compound & space group & system & method & computed electronic band gap [eV] & measured \\
\hline
Nowotny–Juza LiZnP(110) surface & - & 18.3 Å film & PBE0@PBE & 2.61 & bulk LiZnP (half-Heusler, F-43m): band gap 2.04 eV \\
In$_{2}$Ga$_{2}$AsSb$_{3}$ & Amm2, No. 38 & - & GGA-PBE & 0.00 & - \\
MnZnS2 & - & (110) film, about 7 Å thick ({100} on the underlying cubic axes), with Ba for the outermost Mn & HSE & 0.00 & - \\
In$_{4}$Ga$_{6}$ScAlN$_{12}$ & Cm, No. 8 & - & HSE & 1.71 & - \\
MgSnO$_{3}$ & C2/m, No. 12 & - & GGA-PBEsol & 1.64 & MgSnO3 (phase not stated): optical gap 3.38 eV (film, direct allowed, spray-deposited from 1:1 Mg:Sn solution, annealed at 500 C, Tauc plot) \\
HgZnF4 & Cmmm & - & PBE0@PBE & 4.29 & - \\
In$_{2}$TeSe & P6$_{3}$mc, No. 186 & 2D form, 3 layers & HSE & 1.23 & - \\
CsCNS(100) surface & Pnma, No. 62 & 4.0 Å film & PBE0@PBE & 5.97 & - \\